DFT results

r2SCAN+rVV10 predicts that Sr2Ag2SbP in P-6m2 (at 600 K) has a κph ∥ a of 0.88 W/(m·K), a lattice thermal conductivity κl in the b direction of 0.88 W/(m·K) and a LTC along the c-axis of 0.60 W/(m·K).
r²SCAN gives KMnP in P4/nmm (at 600 K) an a-axis lattice thermal conductivity of a single 100 nm grain of 3.8 W/(m·K), a b-axis κph within one 100 nm crystallite of 3.8 W/(m·K) and a single-grain lattice thermal conductivity κl (c axis, 100 nm grain) of 0.79 W/(m·K).
r2SCAN+rVV10 gives MgHgSe2 in P-4m2 a u_rms,∥c(Mg, 298 K) of 0.149 angstrom, a √⟨u_⊥c²⟩ of Mg at 298 K of 0.144 angstrom, a u_rms,∥c(Hg, 298 K) of 0.209 angstrom, a √⟨u_⊥c²⟩ of Hg at 298 K of 0.188 angstrom, a u_rms,∥c(Se, 298 K) of 0.143 angstrom and a √⟨u_⊥c²⟩ of Se at 298 K of 0.144 angstrom.
HSE06 + SOC predicts that holes in SnSiO3 in R-3 has a maximum S²σ/τ at 300 K of 2.7 ×10¹⁰ W/(m K² s), a maximum S²σ/τ at 600 K of 7.4 ×10¹⁰ W/(m K² s) and a maximum S²σ/τ at 900 K of 13 ×10¹⁰ W/(m K² s).
r²SCAN gives clinopyroxene ZnSiO3 (at 300 K) a frequency at 50% cumulative lattice thermal conductivity of 93 1/cm and a frequency at 90% cumulative lattice thermal conductivity of 436 1/cm.
r²SCAN predicts that DySCl in P2_1/c (at 300 K) has an a-axis lattice thermal conductivity of a single 100 nm grain of 1.4 W/(m·K), a b-axis κph within one 100 nm crystallite of 2.2 W/(m·K) and a single-grain lattice thermal conductivity κl (c axis, 100 nm grain) of 2.5 W/(m·K).
r2SCAN + SOC gives rhombohedral perovskite HgTiO3 in R-3c an undoped a-axis Seebeck coefficient at 900 K of -702 μV K⁻¹ and a Seebeck tensor component Scc at 900 K without doping of -378 μV K⁻¹.
r²SCAN predicts that NaCdAlF6 in Pnma (at 300 K) has a median mean free path of heat carriers of 12 nm, a median group velocity vg of the heat carriers of 2.4 km/s and a median lifetime of heat-carrying phonons of 5.9 ps.